## α-cristobalite SiO2(101) slab with 4.9 single Si–OH groups per square nanometer of surface, reaction O-SiH(NMe2)2* + MeOH → O-SiH(NMe2)(OMe)* + HNMe2 (co-reactant's ligand exchange; following O-H* + SiH(NMe2)3 → O-SiH(NMe2)2* + HNMe2; the grafted Si is bonded to one O of the surface), 1.63 nm² cell
HSE06-D3(BJ)//r2SCAN+rVV10 with a CCSD(T) cluster correction results
remark: not checked against measurements
E_ads before reaction (negative = bound): -0.78 eV
net energy change from isolated reactants to isolated products: -0.43 eV
reaction energy from isolated reactants to adsorbed products (before desorption): -0.84 eV
energy change on desorption of the product molecule (adsorbed → gas): 0.41 eV

## H-covered Si(111) with one adatom bound to each topmost Si, etch step (*Si)SiBr3 + HBr(g) → *SiH + SiBr4(g) (HBr breaking the last Si-Si back bond), 1.15 nm² cell
r2SCAN+rVV10 results
remark: not checked against measurements
E_ads of the reactant (negative if bound): -0.22 eV
net energy change from isolated reactants to isolated products: -0.41 eV